crystal  symmetry  system  functional  remark  result
Sb₂Te₃  -  tellurium recoil atom, tetradymite, 3 × Sb coordination, 140-atom box at 0 K, r2SCAN+rVV10 equilibrium lattice, recoil about 3° off [101̄0] and 64° off a bond, impact parameter 1.8 Å to the Sb atom 4.9 Å downstream  r²SCAN molecular dynamics  not checked against measurements  stored energy of the relaxed damage for a recoil energy of 8.29 eV 3.40 eV
isolated Si adatom on Ag(110)  -  -  r²SCAN+rVV10  this method missed its lab check on barriers  lowest-barrier direction's hop activation energy 0.297 eV; hopping diffusion barrier along the second easiest direction 1.297 eV; energy barrier for the exchange mechanism with a surface atom 0.284 eV
amorphous HfO2 with 6.7 OH per nm²  -  etch step *Hf + *OH + HF(g) + NH3(g) → *Hf-F + H2O(g) + NH3(g) (HF turning OH into H2O, with NH3 as the proton's relay), 1.19 nm² cell  RPBE//r²SCAN+rVV10  not checked against measurements; a higher saddle may lie on the way; one patch of a glass that a learned potential made; the saddle covers only a later part of the step  activation barrier relative to the initial state 0.00 eV; transition-state energy relative to the separated reactants -1.00 eV
Si  -  O_Si defect, N↑ − N↓ equivalent to 0 μB at q = 0 and 1 μB at q = -1  r²SCAN  it has rearranged away from the named sites; from an extrapolated curve; such barriers missed their lab check, and real ones can be far lower  electron capture barrier Eb (classical, CCD, initial charge state q = 0) 0.00 eV; classical hole capture barrier at charge -1 from the configuration coordinate diagram 1.28 eV
ordered Hf₀.₅Zr₀.₅O₂  Pc, No. 7  La_Hf–Ti_Hf center, polar orthorhombic phase, Hf and Zr in alternate (001) planes, charge 0, spin 1/2, about C1 symmetry, nucleus: Ti with 7 O at 1.86 to 2.40 Å, part of the defect, 2.16 Å from the atom with the most spin  HSE  transition-metal guests' couplings missed their lab check; a lower, rearranged state exists; much of the isotropic part may be the PAW potential's error; the orbital term is left out, and may be large  A_iso(⁴⁷Ti) 3.41 MHz
m-O₂Zr  -  Nb_Zr–Va_O center, charge 0, spin 1/2, on the O site with 4 Zr at a mean 2.21 Å, about C1 symmetry, nucleus: Zr with 7 O at 2.05 to 2.28 Å, 3.41 Å from the atom with the most spin  HSE  hardly checked against measurements for such a metal; the isotropic part is numerically unsure by about 3 MHz; the isotropic part lacks core polarization  ⁹¹Zr hyperfine interaction tensor eigenvalue closest to zero -8.18 MHz; A(⁹¹Zr) principal value (middle in magnitude) -9.00 MHz; ⁹¹Zr principal hyperfine coupling constant of largest magnitude -9.82 MHz
amorphous indium gallium zinc oxide with an atomic ratio of In:Ga:Zn = 1:4:1  -  O atom (neighbours Ga at 1.96 Å (which has 4 O), Ga at 1.96 Å (4 O), In at 2.19 Å (5 O), Zn at 2.21 Å (5 O); 3.25 Å from the defect) at interstitial H (charge -1; as H on metal; nearest metals In at 1.8 Å, In at 3.0 Å, Ga at 3.1 Å, Ga at 3.2 Å and Ga at 3.2 Å)  HSE06 on r²SCAN geometries  such values missed their lab check; a learned potential made the glass; usually not the lowest form at this charge; includes a lasting rearrangement of the glass  ¹⁷O QCC (C_Q) -3.33 MHz; quadrupole asymmetry parameter η 0.65
Ga₂O₃ (amorphous)  -  O atom (bonded to 3 Ga; 2.62 Å from the defect) at an O vacancy holding one H (charge -1; as H on metal; the missing O was bonded to 3 Ga; nearest metals Ga at 1.4 Å, Ga at 1.5 Å, Ga at 2.6 Å, Ga at 2.8 Å and Ga at 3.4 Å)  LAK on r²SCAN geometries  such values missed their lab check; a learned potential made the glass; the structure isn't a minimum in HSE06; metals trap two of the electrons  ¹⁷O QCC (C_Q) 4.69 MHz
the reaction (CH3)3CNH2* → CH3C(CH2)(CH3)NH2* + H* on Ru(0001) precovered with 2.9 PF3 per nm²  -  1.02 nm² cell  harmonic transition-state theory on optB88-vdW//rev-vdW-DF2  the same calculation in rev-vdW-DF2 missed its lab check on clean surfaces' barriers; any barrier to entering the layer is left out; may be too fast, as any rise to the separated fragments isn't counted  common logarithm of the reaction probability per surface collision from the gas phase at 300 °C, layer blocking not included 0.0
hydroxylated wurtzite ZnO(0001) (5.6 bridging OH/nm²)  -  O atom (in C3H9O3Sn; bonded to C and Sn, and to Zn of the surface) of the adsorbed product of the step O-H* + Sn(OMe)4 → O-Sn(OMe)3* + MeOH, at a coverage of 0.92/nm²  r²SCAN ΔSCF on r²SCAN+rVV10 geometries  its lab check passed, but had no case like this; the slab has an unscreened polarization field; the product may have lower forms  O 1s final-state shift vs. the substrate line 0.92 eV
N on O's site near the interface of SiO2 on the polar faces of GaN  -  2.6 Å into the amorphous SiO2 from interface 2, the N face, (000-1), of GaN against SiO2, at a site bonded to 2 Si  HISS  one site in one model; shallow levels aren't counted; includes a wider rearrangement of the stack; a more oxidized form may be more stable  stable charge state at the VBM of GaN 3 e; stable charge state at the CBM of GaN -1 e
B₂Hf  P6/mmm, No. 191  vacancy-mediated rhenium diffusion, substitutional on the Hf site, paired with V_Hf  optB86b-vdW on r²SCAN geometries  the same calculation in r2SCAN missed its lab check; may not be converged with the cell's size  activation energy of diffusion at a fixed vacancy concentration 5.22 eV
wurtzite GaN  P63mc  Cd on Ga's site next to interstitial Be, charge +1, C1 but nearly Cs symmetry, local vibrational mode: the 5th highest of 7, mostly of atoms other than the defect's Be, in a phonon gap  r²SCAN  -  fraction of the mode's kinetic energy on one N atom 1.67 Å from the defect Be atom 0.35; fraction of the mode's kinetic energy on one N atom 1.68 Å from the defect Be atom 0.30; fraction of the mode's kinetic energy on one N atom 1.60 Å from the defect Be atom 0.12; kinetic energy distribution (KED) fraction for the Be atom in the defect 0.09
bare Mo(110)  -  band of the antisymmetric Mo-O stretch of OH bonded to three Mo (one mode per cell) at the reacting site after the step H2O → OH* + H* (H2O dissociates at a bond to H), 1.1 nm² cell  r²SCAN+rVV10  such values missed their lab check in r2SCAN+rVV10; the product may have lower forms  band position (harmonic approximation) 304 1/cm; harmonic band position after H → D exchange 279 1/cm
a-Ga-Zn-O (cation ratio Ga:Zn = 5:1)  -  O atom (bonded to 2 Ga and 1 Zn; 2.87 Å from the defect) at interstitial H (charge -1; as H on metal; nearest metals Ga at 1.6 Å, Ga at 2.7 Å, Ga at 3.2 Å, Ga at 3.2 Å and Zn at 3.4 Å)  r²SCAN  such values missed their lab check; a learned potential made the glass; usually not the lowest form at this charge; includes a lasting rearrangement of the glass  ¹⁷O QCC (C_Q) 5.78 MHz; quadrupole asymmetry parameter η 0.48
supported Bi_3 cluster on bare β-phase Si₃N₄(0001)  -  unreacted with the surface  rev-vdW-DF2  the same calculation in r2SCAN+rVV10 missed its lab check; the surface is metastable, as it has a lower form  relative energy of the upright or heaped isomer with respect to the flat-lying isomer 2.57 eV
amorphous Zr2Al2O7  -  one H2 molecule, at one cell's lowest site, centred 2.26 Å from the nearest atom of the undisturbed glass, closest contact H to O 2.01 Å, at rest  r²SCAN+rVV10  a learned potential made the glass; for the intact gas, which may also react with the glass  total Bader charge of the molecule -0.01 e; bond distance within the molecule 0.761 Å; maximum displacement magnitude among the glass matrix atoms 0.10 Å; host strain energy 0.06 eV
glassy SiO_x at x = 1.75 (Si₄₀O₇₀ structural model)  -  one He atom, most stable site in a single supercell, center 3.12 Å from the nearest unperturbed host atom, shortest guest–host distance d(He–O) = 3.12 Å  PBE0-D3(BJ) on r²SCAN+rVV10 geometries  not checked against measurements; the glass is a bond-switching model; a structure isn't fully relaxed  E_sol (vs. free gas, < 0 if bound) -0.06 eV
amorphous indium gallium zinc oxide with an atomic ratio of In:Ga:Zn = 5:1:3  -  hydroxyl's O at interstitial H (charge -1; with two electrons trapped on metals)  HSE06 ΔSCF on r²SCAN geometries  a learned potential made the glass; most sites may ionize in a larger cell; some sites aren't minima in HSE06; most sites include a lasting rearrangement of the glass; most sites are probably less stable than at charge +1  1-standard-deviation spread of the O 1s XPS chemical shift over 26 sites 0.47 eV
acid–base equilibrium [Co(C₂H₈N₂)(H₂O)₄]³⁺ ⇌ H⁺ + [Co(C₂H₈N₂)(OH)(H₂O)₃]²⁺ in aqueous medium  -  ligand, in any protonation state: ethylenediamine  LC-ωPBE-D3(BJ)/SMD//B3LYP-D4 with no outer waters and a literature proton hydration energy  the same calculation in ωB97M-V/SMD missed its lab check; the method's mean absolute error on like measurements is 4.1 log units  acid dissociation exponent at 25 °C -1.2
hydroxylated (101) surface of α-cristobalite SiO₂, 4.9 OH nm⁻², all single silanols  -  reaction O-Co(C5H5)* + H2S → O-Co(SH)* + CpH (co-reactant's ligand exchange; following O-H* + CoCp2 → O-Co(C5H5)* + CpH; the grafted Co is bonded to one O and one OH of the surface), surface cell area 1.63 nm²  HSE06-D3(BJ)//r²SCAN+rVV10  r2SCAN+rVV10 missed its lab check on barriers; a higher saddle may lie on the way; a spin crossing wasn't calculated; the reference surface isn't in its lowest form  activation barrier from the adsorbed state 0.98 eV; activation energy of the reverse reaction starting from the adsorbed products 0.64 eV; effective energy barrier including the desorption step (largest climb from any state to any later state) 0.98 eV
HfO₂:(Mg,W) in the polar Pca2₁ phase, on 6.25% and 6.25% of cation sites respectively  -  zero stress, one Hf₂₈Mg₂W₂O₆₄ SQS supercell, coherent switching path through the t-phase  LDA  the same calculation in r2SCAN+rVV10 missed its lab check; the tetragonal structure is distorted; real films switch at far lower fields  Ec (intrinsic, max. path slope, forward) 17.0 MV/cm; ideal coercive field from the steepest point of the switching energy profile, backward 14.1 MV/cm
α-Al₂O₃  -  Hf_Al–Zr_Al center, charge -1, spin 1/2, about C1 symmetry, nucleus: O with 2 Al at 1.74 to 1.84 Å, 1 Hf at 2.07 Å and 1 Zr at 2.14 Å, 2.14 Å from the atom with the most spin  DD-PBE0 on HSE06 geometries  -  isotropic hyperfine parameter a for ¹⁷O 0.90 MHz; ¹⁷O dipolar hyperfine coupling T (A∥ = a_iso + 2T) -3.72 MHz; ¹⁷O NQCC -2.12 MHz; spin density integrated over the atom's Voronoi cell 0.050 electrons
a-In-Zn-O (cation ratio In:Zn = 5:1)  -  O atom (bonded to 4 In; 3.25 Å from the defect) at interstitial H (charge -1; as H on metal; nearest metals In at 1.7 Å, In at 1.8 Å, In at 2.7 Å, Zn at 3.4 Å and Zn at 3.6 Å)  HSE06 on r²SCAN geometries  such values missed their lab check; a learned potential made the glass; usually not the lowest form at this charge  ¹⁷O QCC (C_Q) -1.69 MHz